{"formula": "Lu4SiAsSe2", "sg": "P2/m, No. 10", "case": "pair: As Se", "xc": "PET-MAD, in a cluster expansion on structures that the potential relaxed and DFT didn't", "ordering energy by a learned potential's cluster expansion [meV per atom]": 12}